DFT results

Compound, Space group, System, lab value, Functional, Remark, Result
baddeleyite-type TiO2, P21/c, -, density = 4.72 g/cm³ (akaogiite), DFT (PBE), -, D_calc 4.436 g/cm^3; ⟨dNN⟩ 1.915 Å; a 4.854 Å; unit-cell parameter b 4.909 Å; lattice parameter c 5.099 Å; β (conventional cell) 100.2 deg
β-WP2, -, -2% uniaxial strain along [010], -, DFT (PBE), -, electronic density of states near the Fermi level (within about 0.2 eV) 0.178 states/eV per atom; E_strain 7.217 meV/atom; uniaxial stress σ (positive in tension) -7.717 GPa
TaSnS2Se2, P3m1, -1.6% biaxial strain in the (0001) plane, -, PBE+D3(BJ), -, electronic density of states near the Fermi level (within about 0.2 eV) 0.309 states/eV per atom; average in-plane stress (tensile positive) -2.699 GPa
ScInN2, P4/mmm, -, -, WC, -, electron effective mass m* 0.11 m_0
BaCuTiO4, I4mm, at 8 GPa, -, LDA+U, -, electronic density of states near the Fermi level (within about 0.2 eV) 0.089 states/eV per atom
Cs2NaBiBr6, Fm-3m, -, -, DFT (PBEsol), -, mean atomic volume 37 A^3/atom
ZnHgSSe, Pmm2, -3% biaxial strain in the (001) plane, -, HSE06 hybrid DFT, -, calculated Eg 1.0 eV
LaErPAs, R3m, -, -, r2SCAN meta-GGA, doubtful, electronic density of states near the Fermi level (within about 0.2 eV) 1.263 states/eV per atom; spin polarization near the Fermi level -90.10 %
WMoAl10, P312, -, -, PET-OMAD-S (machine-learned potential), -, enthalpy of formation -0.2 eV per atom
W3MoS8, Imm2, -1.5% uniaxial strain along [100], -, GFN1-xTB (tight binding), -, E_strain 2.277 meV/atom; uniaxial stress σ (positive in tension) -2.900 GPa
Sn4PbSi3, Pmm2, on the lattice of Sn4GeSi3, -, LAK, -, electronic density of states near the Fermi level (within about 0.2 eV) 0.047 states/eV per atom
CdI2-type MgI2, -, -, -, PBE+D3(BJ), -, incompressibility 18 GPa
Li6Cl5I, Cmmm, -, -, DFT (PBEsol), -, mean atomic volume 18 A^3/atom
Y2PTe2S, P-3m1, at 4 GPa, -, DFT (PBE), -, mean atomic volume 23 A^3/atom
Cr6SiAs, Pm-3, -, -, DFT (PBE), doubtful, electronic density of states near the Fermi level (within about 0.2 eV) 0.734 states/eV per atom
CdFeO2, P4/mmm, -, -, rev-vdW-DF2, -, Poisson's ratio from the Hill-averaged bulk and shear moduli 0.342; polycrystalline longitudinal elastic wave velocity vl 5.149 km/s; S-wave velocity of the polycrystalline material 2.523 km/s; θD from elastic constants 371.2 K